Computed values

r²SCAN run on Ba2Pd4PtSn3 [#115] finished: shortest Pd–Sn distance = 2.67 Å, shortest Pd–Pt distance = 2.74 Å, shortest Ba–Pd distance = 3.47 Å
r²SCAN run on YMg2Ge [#123] finished: ħω_p (intraband, unscreened) = 5.16 eV, lowest bare plasma energy over all polarisations = 4.77 eV, lowest volume plasmon energy E_p = 13.75 eV, opaque-surface solar absorptance α_sol = 42 %, light transmittance τ_v of a 10 nm layer = 18 %, spectral width of the hyperbolic regime = 0.00 eV
r²SCAN run on Ti8NiSn2 [#8] finished: 5p orbital population per Sn atom (occupied states) = 3.3, centroid of the occupied Sn 5p PDOS (E_F = 0) = -3.13 eV
r²SCAN run on SrMg4Rh2 [P42/mnm] finished: electronic DOS at the Fermi energy = 0.38 per eV per atom
r²SCAN run on AgTa(AsO4)2 [#164] finished: electric field gradient V_zz at As = -14.3 ×10²¹ V/m², EFG asymmetry parameter η at the As site = 0.00, magnitude of e²qQ/h at the As site = 108 MHz, position of the highest-frequency peak in the arsenic NQR spectrum = 53.8 MHz
r²SCAN run on Ti2PdPtAl2 [#187] finished: 3d orbital population per Ti atom (occupied states) = 2.8, centroid of the occupied Ti 3d PDOS (E_F = 0) = -1.91 eV, 4d orbital population per Pd atom (occupied states) = 9.3, centroid of the occupied Pd 4d PDOS (E_F = 0) = -3.99 eV, 5d orbital population per Pt atom (occupied states) = 8.9, centroid of the occupied Pt 5d PDOS (E_F = 0) = -4.37 eV
r²SCAN run on HfCrAl5 [#123] finished: calculated band gap with SOC = 0.00 eV
HSE run on Na2LaCeSe4 [#10] finished: calculated band gap E_g = 2.86 eV